With r²SCAN, we obtain for Bi on Ta's site in amorphous Ru50Ta50 (mean over sites) (remark: a learned potential made the glass) a Bader partial charge of bismuth of -0.10 e, an atoms-in-molecules (AIM) volume of Bi of 20.6 Å3, a Bi magnetic moment of 0 μB and a d<sub>NN</sub> of Bi of 2.74 Å.